DFT results

* the gas-phase dissociation TaFCl3 → TaFCl2 + Cl: CCSD(T)//ωB97X-D3(BJ) (remark: not checked against measurements; a ground state's spin is unsure) D_0 4.18 eV
* BH3 + PH3 dissociation channel of the isolated BH3(PH3) molecule: ωB97M-V//ωB97X-D3(BJ) (remark: not checked against measurements) D_0 0.90 eV
* gas-phase dissociation SiF2(OMe) → SiF2 + OCH3: ωB97M-V//ωB97X-D3(BJ) (remark: not checked against measurements) D_0 2.61 eV
* the gas-phase dissociation AsClBr → AsCl + Br: r2SCAN-D4//ωB97X-D3(BJ) (remark: not checked against measurements) D_0 2.73 eV
* the gas-phase dissociation CH2FBr → CHFBr + H: B2GP-PLYP-D3(BJ)//ωB97X-D3(BJ) (remark: not checked against measurements) D_0 4.13 eV
* gas-phase dissociation Rh(thd)(CO)2 → Rh(CO)2 + thd, thd: 2,2,6,6-tetramethyl-3,5-heptanedionato: r2SCAN-D4//ωB97X-D3(BJ) (remark: not checked against measurements) D_0 4.33 eV
* the gas-phase dissociation POF2 → POF + F: PBE0-D3(BJ)//ωB97X-D3(BJ) (remark: not checked against measurements) D_0 3.32 eV
* dissociation of (CH2SiH3)2 into SiH3CH2CH2SiH2 and H in the gas phase, parent molecule: 1,4-disilabutane: r2SCAN-D4//ωB97X-D3(BJ) (remark: not checked against measurements) D_0 3.72 eV
* gas-phase dissociation GeMe3(SiCl3) → GeMe3 + SiCl3: PBE0-D3(BJ)//ωB97X-D3(BJ) (remark: not checked against measurements) D_0 3.28 eV
* gas-phase dissociation Ru(allyl)(CO) → Ru(CO) + allyl: B2GP-PLYP-D3(BJ)//ωB97X-D3(BJ) (remark: not checked against measurements) D_0 3.02 eV
* dissociation of PCl2(NCO) into PCl(NCO) and Cl in the gas phase: ωB97M-V//ωB97X-D3(BJ) (remark: not checked against measurements) D_0 3.33 eV
* the gas-phase dissociation MoCl4(OH) → MoCl4 + OH: ωB97M-V//ωB97X-D3(BJ) (remark: not checked against measurements) D_0 2.39 eV
* dissociation of TiF2Cl2 into TiF2Cl and Cl in the gas phase: ωB97M-V//ωB97X-D3(BJ) (remark: not checked against measurements) D_0 3.77 eV
* the gas-phase dissociation TiCpBr → TiBr + Cp: B2GP-PLYP-D3(BJ)//ωB97X-D3(BJ) (remark: not checked against measurements) D_0 4.74 eV
* the gas-phase dissociation Mo(EtCp) → Mo + EtCp: r2SCAN-D4//ωB97X-D3(BJ) (remark: not checked against measurements) D_0 1.99 eV
* the gas-phase dissociation BCl(NMe2) → BCl + NMe2: B2GP-PLYP-D3(BJ)//ωB97X-D3(BJ) (remark: not checked against measurements) D_0 3.79 eV
* dissociation of CoI(CO)3 into Co(CO)3 and I in the gas phase: PBE0-D3(BJ)//ωB97X-D3(BJ) (remark: not checked against measurements; a ground state's spin is unsure) D_0 2.42 eV
* the gas-phase dissociation BMeBr2 → BMeBr + Br: B2GP-PLYP-D3(BJ)//ωB97X-D3(BJ) (remark: not checked against measurements) D_0 4.34 eV
* gas-phase dissociation Zr(OMe)3(SMe) → Zr(OMe)3 + SMe: ωB97M-V//ωB97X-D3(BJ) (remark: not checked against measurements) D_0 3.63 eV
* the gas-phase dissociation C2F5CH=CH2 → CH2CHCF2CF2 + F, parent molecule: 3,3,4,4,4-pentafluoro-1-butene: B2GP-PLYP-D3(BJ)//ωB97X-D3(BJ) (remark: not checked against measurements) D_0 5.26 eV
* gas-phase dissociation GaMe2(NC4H8) → GaMe2 + NC4H8, ligand: pyrrolidino: ωB97M-V//ωB97X-D3(BJ) (remark: not checked against measurements) D_0 3.35 eV
* gas-phase dissociation NiCl2(SMe2) → NiCl(SMe2) + Cl: r2SCAN-D4//ωB97X-D3(BJ) (remark: not checked against measurements) D_0 3.44 eV
* dissociation of SnClI3 into SnClI2 and I in the gas phase: B2GP-PLYP-D3(BJ)//ωB97X-D3(BJ) (remark: not checked against measurements) D_0 2.33 eV
* the gas-phase dissociation MnBr2 → MnBr + Br: ωB97M-V//ωB97X-D3(BJ) (remark: not checked against measurements) D_0 3.94 eV
* the gas-phase dissociation Mo(CO)4(NMe3) → Mo(CO)3(NMe3) + CO: PBE0-D3(BJ)//ωB97X-D3(BJ) (remark: not checked against measurements) D_0 1.63 eV
* gas-phase dissociation Mo(MeCp)(CO) → Mo(MeCp) + CO: ωB97M-V//ωB97X-D3(BJ) (remark: not checked against measurements; a ground state's spin is unsure) D_0 2.13 eV
* the gas-phase dissociation SeH(NH2) → SeH + NH2: B2GP-PLYP-D3(BJ)//ωB97X-D3(BJ) (remark: not checked against measurements) D_0 2.27 eV
* gas-phase dissociation HfCp(OMe) → Hf(OMe) + Cp: r2SCAN-D4//ωB97X-D3(BJ) (remark: not checked against measurements) D_0 4.29 eV
* HfF3 + OH dissociation channel of the isolated HfF3(OH) molecule: r2SCAN-D4//ωB97X-D3(BJ) (remark: not checked against measurements) D_0 5.65 eV
* gas-phase dissociation EtCOMe → CH3CH2C(O)CH2 + H, parent molecule: 2-butanone: CCSD(T)//ωB97X-D3(BJ) (remark: not checked against measurements) D_0 4.10 eV
* gas-phase dissociation Se(SMe)2 → Se(SMe) + SMe: PBE0-D3(BJ)//ωB97X-D3(BJ) (remark: not checked against measurements) D_0 2.11 eV
* gas-phase dissociation ZnMe(SMe) → ZnMe + SMe: r2SCAN-D4//ωB97X-D3(BJ) (remark: not checked against measurements) D_0 3.30 eV